First-principles data

Within HISS, N on O's site near the interface of amorphous HfO2 on amorphous InGaZn4O7 (6.5 Å into the amorphous InGaZn4O7 from interface 2, at a site bonded to 1 Ga + 1 In + 2 Zn) (remark: one site in one model; a metastable level in HSE06; includes a wider rearrangement of the stack; not converged with the cell's size; an unsure charge correction; the same calculation in HSE06 missed its lab check) is found to have a (+4/+3) charge transition level above the a-InGaZn<sub>4</sub>O<sub>7</sub> VBM of 2.34 eV and a (+3/+2) charge transition level above the a-InGaZn<sub>4</sub>O<sub>7</sub> VBM of 2.14 eV.

interstitial N near the interface of amorphous Al2O3 on amorphous InGaZn4O7 (1.7 Å into the amorphous InGaZn4O7 from interface 1, bonded to 1 Al + 2 O at charge +3, bonded to 1 O + 3 Zn at charge -1) was studied in HSE06 (remark: one site in one model; one charge is only metastable; the glass itself may hold the carrier; this method missed its lab check), where its (0/-1) charge transition level above the a-InGaZn<sub>4</sub>O<sub>7</sub> VBM equals 2.72 eV, its energy from the 0/-1 transition level up to the amorphous InGaZn<sub>4</sub>O<sub>7</sub> CBM equals -0.25 eV, its (0/-1) charge transition level above the a-Al<sub>2</sub>O<sub>3</sub> VBM equals 2.53 eV and its energy from the 0/-1 transition level up to the amorphous Al<sub>2</sub>O<sub>3</sub> CBM equals 2.91 eV.